Formula; Symmetry; System; Functional; Remark; Result
monoclinic copper bismuth oxide CuBiO2; P2_1/m; -; r²SCAN+D3(BJ); -; calculated band gap 1.03 eV
orthorhombic C2N2S3; Pnma; using the C2N2Se3 cell parameters; GW (G₀W₀@r²SCAN); -; calculated smallest direct gap 5.310 eV
LiNbPt2; P4/mmm; +2% biaxial strain in the (001) plane, other dimensions held; WC; -; calculated band gap 0.00 eV
tetragonal ruthenium iron zinc carbide RuFe2ZnC; P4/mmm; pressurized to 5 GPa; DFT-PBEsol; -; net magnetic moment 0.76 μB per atom
triclinic C10H6Se2; P-1; using the C10H6S2 cell parameters; r²SCAN+D3(BJ); -; mean electron effective mass 1.29 electron masses
TlMgBiI6; P312; -; DFT-r2SCAN; -; "elastic constant C33 14.67 GPa; elastic constant C44 6.52 GPa; Poisson's ratio (Hill average) 0.323; longitudinal speed of sound in a polycrystal 2.103 km/s; transverse speed of sound in a polycrystal 1.074 km/s; elastic Debye temperature 101.6 K"
orthorhombic TiSiC2; Pmm2; using the PbSiC2 cell parameters; DFT (LDA); doubtful; mean Fermi velocity 2.732 10⁵ m/s
cubic lanthanum copper oxide LaCuO3; Pm-3m; -; RPA@r²SCAN; doubtful: it includes the strain energy of another functional's geometry; formation energy -2.12 eV per atom
monoclinic rubidium cobalt oxide RbCo3O6; C2/m; -; DFT (LDA); -; net magnetic moment 0.20 μB per atom
NaLiSn4Cl10; I422; -; MACE-MPA-0 (machine-learned potential); -; lowest optical phonon at the zone centre (negative if imaginary) -160.8 cm⁻¹
monoclinic titanium tungsten nickel silicide TiW2NiSi4; Pm; -; r²SCAN+rVV10; -; density of states within about 0.2 eV of the Fermi level 0.607 states/eV per atom
NbNi4Co; F-43m; -; DFT-PBEsol; -; "density 9.281 g/cm³; mean distance to the nearest neighbour 2.427 Å; lattice constant a 6.516 Å; mean distance from the Ni site to its 6 nearest neighbours 2.304 Å"